At the r2SCAN+rVV10 level, an isolated Al adatom on Al(111) with 0.25 ML of Au substituted into the surface layer (remark: this method missed its lab check on metal adatoms; the added element's arrangement is assumed) shows an adsorption energy relative to the free atom (negative = bound) of -2.809 eV.